DFT results

Compound; Symmetry; Theory; Elastic shear modulus [GPa]; Young's modulus of elasticity [GPa]; observed
rhombohedral LiMg6V6O13; R-3, rhombohedral; r²SCAN; 116; 286; -
cubic TiIrGe; F-43m, cubic; r²SCAN; 52; 143; -
orthorhombic KZr2Se3S; Cmcm, orthorhombic; r2SCAN+rVV10; 20; 50; -
monoclinic Cd2ScTaO6; P21/c, monoclinic; r²SCAN; 84; 220; -
orthorhombic Zn3CrN4; Pmn21, orthorhombic; r²SCAN; 69; 182; -
Ca3BeV12O32; P1; r2SCAN+U; 35; 88; -
hexagonal TaCr2C2As; P63/mmc, hexagonal; r²SCAN; 123; 308; -
SOD-ZnO; -; GGA-PBEsol; 27; 75; ZnO (P63mc): shear modulus 44.2 GPa, Young's modulus 124 GPa (298 K)
cubic Sc5Se6S2; P4332, cubic; r2SCAN+rVV10; 27; 69; -
orthorhombic Sc4TaN5; Immm, orthorhombic; r2SCAN+rVV10; 188; 449; -
monoclinic SrC2; -; r²SCAN; 15.9; 42.9; -
cubic Au3NbTe4; P-43m, cubic; r2SCAN+rVV10; 19; 47; -
monoclinic Os4ZnAl6Si; P2, monoclinic; r²SCAN; 122; 308; -
orthorhombic CsCu2TaS4; Ama2, orthorhombic; r2SCAN+rVV10; 11; 30; -
kyanite-type Al2GeO5; P-1, triclinic; r²SCAN; 114; 281; -
tetragonal BaIr2C; P4/mmm, tetragonal; r²SCAN; 49; 129; -
orthorhombic Ti2TaFe6AlSi2; Immm, orthorhombic; r2SCAN+rVV10; 168; 411; -
tetragonal NaBaZnAlSe4; P4/nbm, tetragonal; r2SCAN+rVV10; 24; 61; -
NiPtPb3; Pnma; GGA-PBEsol; 27; 73; -
tetragonal YPd5Hg2; I4/mmm, tetragonal; r²SCAN; 40; 110; -
orthorhombic Mo2GaB2; Pmmn, orthorhombic; GGA-PBEsol; 161; 400; -
monoclinic KBa5BiZn3Ge5O19(O2); P21, monoclinic; r²SCAN; 28; 73; -
trigonal La3Al5SiO14; P3, trigonal; r²SCAN; 47; 124; -
monoclinic Fe2Co2Al7; C2/m, monoclinic; r²SCAN; 90; 222; -